Simulation summary

According to HSE06-D3(BJ) on r2SCAN+rVV10 geometries, a parallel bilayer of PtSe2 on SnS2 in AbC BcA stacking (sites lettered from the bottom, anions in capitals, strained to a common lattice) (remark: not checked against measurements) has an electrostatic potential jump from the vacuum below to the vacuum above of 1.4 mV.